First-principles data

DFT (r2SCAN) run on YSc2ZrSb2 (I4mm), Nb_Zr, 1 in 5 finished: substitutional energy = 1.4 eV
vdW-DF2 run on SnZrNb2S8 (P3m1), Cu_Sn, 1 in 4 (remark: doubtful: it includes the strain energy of another functional's geometry) finished: substitutional energy = 1.5 eV
optB86b-vdW run on ordered MoS1.5Se0.5 (R3m), I_Se (site 1 of 2), 1 in 6 (remark: doubtful: it includes the strain energy of another functional's geometry) finished: substitutional energy = 1.5 eV
r2SCAN+rVV10 run on Ti2Ni (Fd-3m), Pt_Ni, 1 in 8 finished: substitutional energy = -1.4 eV